Calculated properties

Crystal, Symmetry, Functional, Result
Ti3LaBaRbO9, "Cm, monoclinic", HSE06, calculated minimum direct energy gap 3.77 eV
PdBeS2, "P-4m2, tetragonal", HSE06, calculated minimum direct energy gap 1.43 eV
Y4Nb3O16As, "P2, monoclinic", r2SCAN+rVV10, calculated density 5.52 g/cm3; energy above the convex hull of competing phases 1 meV per atom; E_coh 6.90 eV per atom
ThBeGe, P63/mmc, r2SCAN, electrical resistivity at 300 K 14 micro-ohm cm